Q: What does DFT (LDA) give for YInAl₆O₁₂ (P1, triclinic) (remark: doubtful: it includes the strain energy of another functional's geometry)?
A: The alloy formation enthalpy from the Cm parent compounds InAl₃O₆ and YAl₃O₆ is -0.111 meV/atom.